DFT results

r²SCAN+rVV10 run on Pd₄NiIn₅ [P4/mmm, no. 123], (101) surface, 12.6 Å thick film finished: N(E) within ~0.2 eV of E_F = 0.388 states/eV per atom
DFT-PBEsol run on InGe₃ [I4/mmm, no. 139] finished: N(E) within ~0.4 eV of E_F = 0.497 states/eV per atom
optPBE-vdW run on Co₃CuAl₃ [R3m, no. 160], Hg-for-Al substitution (Hg_Al) (next to 6 Al and 6 Co), dopant: Hg, 16.7% (remark: doubtful: the result may have an error that comes from the set-up or the analysis) finished: total spin moment per cell = 6.93 μ_B
DFT-PBEsol run on BeZn₂SSe₂ [Imm2, no. 44], (100) surface, 7.6 Å thick film finished: calculated E_gap = 2.37 eV
r²SCAN+SOC run on AgInSn [R3m, no. 160], (112̄0) surface, 8.4 Å thick film finished: E_vac − E_F = 4.15 eV
DFT-r2SCAN run on SrRh₂Zn [R3̄m, no. 166], (101̄0) surface, 7.6 Å thick film finished: surface energy per unit area = 1.42 J/m^2
DFT-PBEsol run on Y₃ZnGa₂ [P3̄m1, no. 164], (101̄0) surface, 12.9 Å thick film finished: N(E) within ~0.2 eV of E_F = 0.725 states/eV per atom
DFT-HSE06 run on SrMnZrN3, (110) film, about 9 Å thick (on the ordered crystal's own axes), with Ca for the outermost Sr finished: calculated E_gap = 0.96 eV